| Compound | System | Theory | Intrinsic atomic orbital partial charge on germanium [e] | Intrinsic atomic orbital charge on the glycinate ligand [e] | IAO partial charge of the OH ligand [e] | IAO fragment charge of coordinated H2O [e] | IAO partial charge of the most positively charged hydrogen atom [e] |
|---|---|---|---|---|---|---|---|
| [Ge(C2H5NO2)(OH)(H2O)]⁺ in aqueous solution | trigonal pyramidal, singlet, ligand bound by 1 carboxyl O, protonated at amine N; ligand, in any protonation state: glycinate | ωB97M-V/SMD//B3LYP-D4 with no outer waters | 0.94 | 0.42 | -0.49 | 0.14 | 0.430 |